PET-OMAD-S (machine-learned potential) predicts that Sc2InAlN4 (space group P2/m) has a bulk modulus of 207 GPa.
WC predicts that a two-dimensional structure of stannic sulfide has a calculated Eg^dir of 1.782 eV.